{"compound": "rhombohedral holmium oxyfluoride(0001) slab", "system": "F-terminated, with Ho beneath", "method": "r2SCAN", "Δz of surface F (positive away from the slab center) [Å]": 0.00}
{"compound": "tellurium dioxide(010) slab", "space_group": "No. 15", "system": "Te-terminated, with 2 O beneath", "method": "r²SCAN+rVV10", "Δz of surface Te (positive away from the slab center) [Å]": 0.00}